{"compound": "Ge(111), with one H on each top Ge atom, after adsorbing 4.8 H per nm²", "system": "removal of one surface atom as GeH4(g), 1.25 nm² cell", "method": "HSE06//r2SCAN+rVV10", "remark": "not checked against measurements; a rebuilt layer, which a real surface needn't reach; an upper bound", "ΔE_removal at the most favorable site found, with any ligands drawn from the surface [eV]": 1.25}
{"compound": "I-covered Si(111) at 10.4 I atoms/nm², starting from the clean (2×2) reconstruction with adatoms and rest atoms", "system": "removal of one surface atom as SiI3(g), 1.53 nm² cell", "method": "HSE06//r2SCAN+rVV10", "remark": "not checked against measurements; a rebuilt layer, which a real surface needn't reach; an upper bound", "ΔE_removal at the most favorable site found, with any ligands drawn from the surface [eV]": 0.07}